{"formula": "GaN", "case": "N_i–H_i pair, most stable geometry for each charge state", "xc": "DD-r2SCAN", "remark": "not checked against measurements", "lowest principal value of the elastic dipole (positive if it expands the crystal) (charge +1, Fermi level at the valence band top) [eV]": 14.1, "middle principal value of the elastic dipole (positive if it expands the crystal) (charge +1, Fermi level at the valence band top) [eV]": 14.8, "highest principal value of the elastic dipole (positive if it expands the crystal) (charge +1, Fermi level at the valence band top) [eV]": 25.7}